{"compound": "monoclinic HfO2", "system": "lithium-silicon pair (Li_{i}–Si_{Hf}), charge +1", "method": "r2SCAN meta-GGA", "Bader charge of Hf (one atom 3.8 Å from the defect's centre) [e]": 2.64, "Bader charge of O (one atom 3.9 Å from the defect's centre) [e]": -1.35}